At the r2SCAN shifted to the HSE06 gap+SOC level, Na2PbMgF6 (R3) shows a direct optical absorption onset E_onset at 1 μm⁻¹ of 5.77 eV, a calculated blueshift of the absorption onset from the bandgap of 0.02 eV, a direct optical absorption onset E_onset at 10 μm⁻¹ of 5.91 eV, a direct absorption coefficient at 589 nm of 0.00 per μm and an ideal solar cell efficiency η (thickness L = 0.5 μm, direct absorption) of 0.0 %.
According to r²SCAN, Ni4AlSi (C2/m) has a V/N of 10.9 A^3/atom.